r2SCANh gives V3NaO7 [P1] a calculated smallest direct gap of 1.92 eV, a calculated density of 3.46 g cm⁻³ and a signed distance to the hull of all other phases (positive above) of 11 meV/atom.